{"compound": "Si dangling bond (backed by two Ge and one O) with added F near the interface of HfO2/SiO2 on Si0.75Ge0.25(001) strained to Si", "system": "Si0.75Ge0.25 side of interface 4, the lower (001) face of Si0.75Ge0.25 against SiO2, 0.4 Å in", "method": "HSE", "remark": "one site in one model; shallow levels aren't counted; a lower structure may be missing", "charge state stable throughout the band gap of Si0.75Ge0.25 [e]": 0.00}
{"compound": "single silicon vacancy near the boundary between SiO2 and (001) Si0.75Ge0.25 epitaxially strained to Si", "system": "2.0-Å depth into Si0.75Ge0.25 relative to interface 2, bonded to 4 Si atoms", "method": "HISS", "remark": "one site in one model; shallow levels aren't counted; the defect moves or rebonds away from this site; includes a wider rearrangement of the stack", "charge state stable throughout the band gap of Si0.75Ge0.25 [e]": 0.00}